DFT results

We ran PET-OMat-S (machine-learned potential) on Sc2Ru3Cu3C2 (P-4m2) and found that its volume is 13 Å³ per atom.